Simulation summary

Crystal	System	Method	Remark	Shortest Ir–Ir bond [angstrom]	Longest Ir–Ir bond [angstrom]	Ir–Co bond length to the adsorbate [angstrom]
bare Ir(111)	surface Ir atom (bonded to 9 Ir, and to Co of the adsorbate; level with the adsorbate-free surface's top heavy atom; one of 2 alike) beside intact adsorbed CoCp2, coverage 0.98 per nm²	r2SCAN+rVV10	partly dissociated, with a bond stretched by over 18%; may be in another magnetic state	2.69	2.75	2.65